Cs2AgBiCl6 double perovskite (Fm-3m) by MS2 -> enthalpy of formation -1.43 eV per atom
rocksalt rubidium hydride (No. 225) by BLYP -> enthalpy of formation -0.21 eV per atom [observed: formation enthalpy -13 kcal/mol, or -0.282 eV/atom (rock-salt)]
orthorhombic dirhodium trisulfide (No. 60) by MS2 -> enthalpy of formation -0.59 eV per atom [observed: formation enthalpy -243 kJ/mol, or -0.504 eV/atom (orthorhombic, 298 K)]
hexagonal potassium enneahydridorhenate (No. 189) by optB86b-vdW -> enthalpy of formation -0.28 eV per atom